Simulation summary

FeCs3O3 (P2_1/c)
functional: r2SCAN+U
energy above hull: 0.0 meV/atom
density: 5.00 g/cm³

Ga2MgTe4 (R-3m)
functional: r2SCAN+rVV10
quadrupole coupling size (Ga): 21.8 MHz
highest NQR line (Ga): 10.9 MHz

HgBiN (C2/m)
functional: r2SCAN+rVV10
interband ε2 (0.5 eV): 26
interband ε2 (0.75 eV): 6.2
interband ε2 (1 eV): 4.3
interband ε2 (1.25 eV): 7.7
interband ε2 (1.5 eV): 8.2
interband ε2 (2 eV): 16

Fe5La2B4 (Fmmm)
functional: r2SCAN meta-GGA
remark: metallic, and in good metals electrons carry most of the heat
bulk over shear modulus: 1.76
longitudinal sound speed: 5.93 km/s
transverse sound speed: 3.37 km/s
mean sound speed: 3.75 km/s
Debye temperature: 476 K
minimum lattice thermal conductivity: 1.3 W/(m K)

Tl2MoSCl5 (I4mm)
functional: r2SCAN+U+rVV10
formation energy: -1.00 eV/atom

VTiCaO5 (C2/c)
functional: HSE06 hybrid DFT
computed band gap: 1.76 eV

Ag2Mg4La (P4_2/mnm)
functional: r2SCAN meta-GGA
states at the Fermi level: 0.48 per eV per atom

Zn3Sr5 (P4/mmm)
functional: r2SCAN meta-GGA
elastic constant (C11): 44.5 GPa
elastic constant (C12): 9.4 GPa
elastic constant (C13): 11.6 GPa
elastic constant (C33): 35.1 GPa
elastic constant (C44): 11.5 GPa
elastic constant (C66): 16.0 GPa

Rb4O4Cl (P2/m)
functional: r2SCAN+rVV10
magnetic moment: 0.00 μB/atom

Mn3NdBa4O12 (R-3m)
functional: r2SCAN+U
remark: 4f moments left out
log moment slope with log volume: 0.72
hydrostatic bulk modulus: 113 GPa

TcTa2 (I4/mmm)
functional: r2SCAN meta-GGA
mean Bader basin volume (Ta): 15.7 Å³
mean Bader basin volume (Tc): 18.4 Å³

PaScMg2S6 (R3)
functional: r2SCAN meta-GGA
volume: 22.0 Å³/atom

NaRbCsF3 (P2_1/m)
functional: HSE06 hybrid DFT
computed least direct gap: 7.57 eV
computed band gap with spin-orbit coupling: 7.56 eV

Ga4Zn2Zr3 (C2/m)
functional: r2SCAN meta-GGA
mean Bader charge (Zr): 1.33 e
mean Bader charge (Zn): -0.48 e
mean Bader charge (Ga): -0.76 e

Ru4Al13 (C2/m)
functional: r2SCAN meta-GGA
electrons per atom (filled shells, Ru 4d): 7.7
band centre from the Fermi level (filled shells, Ru 4d): -2.72 eV
electrons per atom (filled shells, Al 3p): 2.1
band centre from the Fermi level (filled shells, Al 3p): -3.98 eV

Y10C3Bi4 (I4/mmm)
functional: r2SCAN+rVV10
mean Bader charge (Y): 1.52 e
mean Bader charge (C): -2.38 e
mean Bader charge (Bi): -2.01 e

Ti8NbBi2 (C2/m)
functional: r2SCAN meta-GGA
field gradient Vzz (Nb): 16.4 ×10²¹ V/m²
field gradient's asymmetry (Nb): 0.08
quadrupole coupling size (Nb): 127 MHz
highest NQR line (Nb): 21.2 MHz
field gradient Vzz (Bi): 5.56 ×10²¹ V/m²
field gradient's asymmetry (Bi): 0.57

Ta4FeGa (P4/mcc)
functional: r2SCAN meta-GGA
field gradient Vzz (Ta): 11.3 ×10²¹ V/m²
field gradient's asymmetry (Ta): 0.24
quadrupole coupling size (Ta): 869 MHz
highest NQR line (Ta): 185 MHz
field gradient Vzz (Fe): 1.75 ×10²¹ V/m²
field gradient's asymmetry (Fe): 0.00

SrCaO4 (C2/m)
functional: GW (G0W0 from r2SCAN)
computed band gap: 5.64 eV

Pb4GdSb3O13 (R3m)
functional: r2SCAN shifted to the HSE06 gap
computed onset above band gap: 0.51 eV
onset of direct absorption at 10 per μm: 3.98 eV
direct absorption at 589 nm: 0.00 per μm
efficiency of an ideal solar cell 0.5 μm thick by direct absorption: 3.5 %

Bi2Ba2KO7 (I4mm)
functional: r2SCAN meta-GGA
daylight through a 10 nm film: 93 %
width of hyperbolic range: 0.85 eV
mean interband ε2 from 800 to 2500 nm: 2.5

NbKCl6 (C2/c)
functional: HSE06 hybrid DFT
computed least direct gap: 3.27 eV
computed band gap with spin-orbit coupling: 3.22 eV

Mo2Sc3Ge4 (Pnma)
functional: r2SCAN meta-GGA
electrons per atom (filled shells, Sc 3d): 2.0
band centre from the Fermi level (filled shells, Sc 3d): -1.93 eV
electrons per atom (filled shells, Mo 4d): 5.5
band centre from the Fermi level (filled shells, Mo 4d): -2.21 eV
electrons per atom (filled shells, Ge 4s): 1.3
band centre from the Fermi level (filled shells, Ge 4s): -9.22 eV

Mg2GeO4 (Fddd)
functional: r2SCAN meta-GGA
mean Bader charge (Mg): 1.77 e
mean Bader charge (Ge): 2.40 e
mean Bader charge (O): -1.48 e